DFT results

orthorhombic Hf0.5Zr0.5O2 MIM structure (W(001) electrodes, O excess of 6.0 atoms/nm²), W atom (bonded to 1 H at 1.84 Å and 11 W at 2.67 to 3.19 Å; bonded to the added H; 3.2 Å into the electrode from the electrode's outer plane that the polarization points away from) at interstitial H (3.1 Å into the electrode from the electrode's outer plane that the polarization points away from) in a stack by LAK ΔSCF on r2SCAN geometries (remark: atoms' shifts narrowly missed their lab check; one small model of the interface; the stack has a lower, rebuilt form) => XPS binding-energy shift of W 4f from the same atom's defect-free value 0.09 eV